Computed values

LiCo₂F₆ (P4₂nm) by r2SCAN+U → total magnetic moment per atom 0.00 μB/atom
VCuZn₂Ga₂ (C2/m) by r2SCAN → volume 14.2 Å³/atom
sodium aurate (Cmcm) by r2SCAN+rVV10 → shear modulus of elasticity 19 GPa, Young's modulus 52 GPa
CsRb₂Au(N₃)₂ (P4/nbm) by r2SCAN+rVV10 → volume 22.4 Å³/atom
Ag₃Au₂Ga₅O₁₀ (R3m) by r2SCAN → volume 12.0 Å³/atom
LaNiIn₄ (Cmcm) by PBE → ΔE_f -0.40 eV per atom
Rb2HfF6 (I4/m) by HSE06 → calculated band-gap energy 8.70 eV
Ag₇O₆ (R3̄m) by r2SCAN → ΔE_f -0.09 eV per atom
RbAgSe (P-6m2) by HSE06 → calculated band-gap energy 1.00 eV
KPbF3 (R3c), compare: mixture by PBEsol → PBEsol equilibrium volume 19.56 Å³/atom, PBEsol formation energy -2.485 eV per atom
gold(I) bromide (P4₂/ncm) by r2SCAN+rVV10 → bulk modulus 21 GPa
KMn₄AsS₃ (Amm2), transition: Néel by PBE+U linear response → Curie-Weiss temperature from linear response -1802 K, magnon bandwidth from linear-response theory 121 meV, spin-wave velocity (linear response) 33.7 km/s